Compound	System	Functional	Remark	Result
2×1-reconstructed clean Ge(001)	reaction SiH3CH3(g) → SiH2CH3* + H* (dissociative adsorption) at the two atoms of one dimer (bare Ge and bare Ge), 2.56 nm² supercell	r2SCAN+rVV10	-	transition-state interatomic distance of the Si–Ge bond made in the reaction 2.73 Å; transition-state interatomic distance of the H–Ge bond made in the reaction 1.67 Å; transition-state interatomic distance of the Si–H bond broken in the reaction 1.80 Å; lower limit of the transition-state imaginary frequency 257 cm⁻¹
missing oxygen atom in a low-density amorphous InGaZnO₄ network of 5.24 g/cm³	mean value over the sites	HISS + transition-state theory with r2SCAN prefactors	a learned potential made the glass; not checked against measurements	log10 of the vacancy jump rate in Hz at 100 °C, lowest-barrier jump, charge state +2 2.6; log10 of the vacancy jump rate in Hz at 250 °C, lowest-barrier jump, charge state +2 5.6; log10 of the vacancy jump rate in Hz at 400 °C, lowest-barrier jump, charge state +2 7.3
a-In–Ga–Zn–O with cation ratio In:Ga:Zn = 1:1:4	O atom (bonded to 1 In, 1 Ga and 1 Zn; 2.80 Å from the defect) at interstitial H (charge -1; as H on metal; nearest metals Zn at 1.6 Å, Zn at 1.7 Å, Zn at 2.9 Å, Ga at 3.2 Å and In at 3.5 Å)	DFT-r2SCAN	not checked against measurements; a learned potential made the glass; usually not the lowest form at this charge; includes a lasting rearrangement of the glass; without the cell's charged background, about 0.2 eV higher per unit of positive charge; with the core hole its sign may differ	ΔEB(O 1s, initial state) with respect to the pristine-film O average -0.03 eV; initial-state ΔBE(O 1s) vs. the same atom without the defect 0.41 eV
a-SiO₂ terminated by OH at an areal density of 4.1 nm⁻²	band of the Si-O stretch of OH bonded to Si (mixed with the bend of OH bonded to Si; the higher in wavenumber of 2 such; one mode per cell) at the reacting site before the step O-H* + O-SiH3* → (O)2SiH2* + H2 (earlier: SiH3(NiPr2) binds at O-H and loses NiPr2 as HNiPr2), 1.5 nm² surface cell	DFT-PBEsol	not checked against measurements; one small patch, and a learned potential made the glass; rough, from few k-points	in-plane infrared intensity Ix + Iy per cell 61 km/mol